Computed values

Task: estimate the DFT-r2SCAN result for a Zn atom (bonded to 3 O at 1.87 to 1.91 Å) in InGaZnO4 in the amorphous state (pristine, quenched model 4) (remark: such values missed their lab check; a learned potential made the glass).
Answer: ⁶⁷Zn quadrupole coupling C_Q (eQV_zz/h) 53.4 MHz and η_Q 0.22

Task: estimate the HSE06 on r2SCAN geometries result for a Zn atom (bonded to 4 O at 1.98 to 2.13 Å) in a-InZnO (In:Zn = 1:3) (pristine, quenched model 4) (remark: such values missed their lab check; a learned potential made the glass).
Answer: ⁶⁷Zn quadrupole coupling C_Q (eQV_zz/h) -18.9 MHz